PET-MAD-S 1.6 (machine-learned potential) run on Tl3AsSe3 (space group R3m), neutral As vacancy, 28-atom cell, from the pure elements finished: formation enthalpy = 1.4 eV
PBEsol run on Al3Ga4Sb7 (space group R3m), neutral antimony-on-gallium antisite (site 4 of 4), 42-atom cell, from the pure elements (remark: doubtful: it relaxed to a cell whose proportions differ from the given one's by over 8%) finished: formation enthalpy = 1.7 eV
PBE run on ordered In0.75Ga0.25N (space group P3m1), neutral vacancy on the nitrogen sublattice (site 2 of 4), 32-atom cell, from the pure elements finished: formation enthalpy = 1.2 eV
rev-vdW-DF2 run on TiZrHfN3 (space group Imm2), neutral vacancy on the nitrogen sublattice (site 1 of 3), 30-atom cell, from the pure elements (remark: doubtful: it includes the strain energy of another functional's geometry) finished: formation enthalpy = 3.5 eV
PBEsol run on VTiO4 (space group Cmmm), neutral vacancy on the oxygen sublattice (next to 2 Ti and 1 V), 24-atom cell, from the pure elements finished: formation enthalpy = 4.3 eV
r2SCAN+D3(BJ) run on Al2CaSrO6 (space group P4/mmm), neutral vacancy on the aluminum sublattice, 30-atom cell, from the pure elements (remark: doubtful: it includes the strain energy of another functional's geometry) finished: formation enthalpy = 12.3 eV
revPBE run on Ca4Te3Se (space group Pm-3m), neutral Te-on-Ca antisite (next to 6 Te), 32-atom cell, from the pure elements (remark: doubtful: it includes the strain energy of another functional's geometry) finished: formation enthalpy = 5.9 eV
LDA run on ordered Sn0.125Si0.875 (space group Amm2), neutral vacancy on the tin sublattice, 32-atom cell, Sn-rich (remark: doubtful: it includes the strain energy of another functional's geometry) finished: formation enthalpy = 2.5 eV
PBE run on copper(I) phosphide (space group P-3c1), neutral vacancy on the copper sublattice (next to 3 P), 24-atom cell, P-rich finished: formation enthalpy = 0.0 eV
PBEsol run on CuAu2 (space group P-3m1), neutral interstitial hydrogen atom, 27-atom cell, Au-rich (remark: doubtful: it includes the strain energy of another functional's geometry) finished: formation enthalpy = 0.1 eV
PBEsol+D3 run on Sb4S3SeTe2, neutral Te-on-Sb antisite (site 1 of 4) in a sheet, 20-atom cell, from the pure elements (remark: doubtful: it includes the strain energy of another functional's geometry) finished: formation enthalpy = 1.2 eV
PBEsol run on AlIn2ScO6 (space group R3), neutral aluminum-on-scandium antisite, 40-atom cell, from the pure elements finished: formation enthalpy = 1.6 eV